Calculations on the scandium vanadium indium carbide Sc2VInC [P4/mmm, no. 123] with r²SCAN yield an electrons per atom (filled shells, Sc 3d) of 1.8, a band centre from the Fermi level (filled shells, Sc 3d) of -2.22 eV, an electrons per atom (filled shells, V 3d) of 3.7, a band centre from the Fermi level (filled shells, V 3d) of -1.86 eV, an electrons per atom (filled shells, In 5s) of 1.2 and a band centre from the Fermi level (filled shells, In 5s) of -6.10 eV.
Calculations on intermetallic TiTa2Rh5 [Pbam, no. 55] with r²SCAN yield an electrons per atom (filled shells, Ti 3d) of 2.7, a band centre from the Fermi level (filled shells, Ti 3d) of -3.03 eV, an electrons per atom (filled shells, Ta 5d) of 3.7, a band centre from the Fermi level (filled shells, Ta 5d) of -3.78 eV, an electrons per atom (filled shells, Rh 4d) of 8.3 and a band centre from the Fermi level (filled shells, Rh 4d) of -3.49 eV.
Calculations on the lanthanum copper silicide LaCu2Si [P6_3/mmc, no. 194] with r²SCAN yield an electrons per atom (filled shells, La 5d) of 2.3, a band centre from the Fermi level (filled shells, La 5d) of -2.15 eV, an electrons per atom (filled shells, La 4f) of 0.2, a band centre from the Fermi level (filled shells, La 4f) of -2.02 eV, an electrons per atom (filled shells, Cu 3d) of 9.7 and a band centre from the Fermi level (filled shells, Cu 3d) of -3.62 eV.
With r²SCAN, we obtain for Ca6Ge2ON [Fm-3m, no. 225] an electrons per atom (filled shells, N 2p) of 4.9 and a band centre from the Fermi level (filled shells, N 2p) of -1.62 eV.
With r²SCAN, we obtain for Ag3Zn3Ga [P-1] an electrons per atom (filled shells, Ag 4d) of 9.9, a band centre from the Fermi level (filled shells, Ag 4d) of -5.10 eV, an electrons per atom (filled shells, Zn 3d) of 10, a band centre from the Fermi level (filled shells, Zn 3d) of -7.88 eV, an electrons per atom (filled shells, Ga 4s) of 1.4 and a band centre from the Fermi level (filled shells, Ga 4s) of -6.76 eV.
Calculations on zircon-type SmAsO4 with r²SCAN yield an electrons per atom (filled shells, Sm 5d) of 1.1, a band centre from the valence band top (filled shells, Sm 5d) of -2.62 eV, an electrons per atom (filled shells, As 4s) of 0.5, a band centre from the valence band top (filled shells, As 4s) of -7.75 eV, an electrons per atom (filled shells, As 4p) of 1.2 and a band centre from the valence band top (filled shells, As 4p) of -4.27 eV.
With r²SCAN+U+rVV10, we obtain for the cesium thallium vanadium chloride CsTlVCl6 [C2, no. 5] an electrons per atom (filled shells, Cs 5p) of 6.0, a band centre from the valence band top (filled shells, Cs 5p) of -6.90 eV, an electrons per atom (filled shells, Tl 6s) of 1.9, a band centre from the valence band top (filled shells, Tl 6s) of -3.19 eV, an electrons per atom (filled shells, Tl 6p) of 0.8 and an electrons per atom (filled shells, V 3d) of 3.3.
Calculations on Y16Se16F15 [Pm, no. 6] with r²SCAN yield an electrons per atom (filled shells, Y 4d) of 1.2, a band centre from the valence band top (filled shells, Y 4d) of -4.83 eV, an electrons per atom (filled shells, Se 4p) of 4.8, a band centre from the valence band top (filled shells, Se 4p) of -3.66 eV, an electrons per atom (filled shells, F 2p) of 5.6 and a band centre from the valence band top (filled shells, F 2p) of -7.92 eV.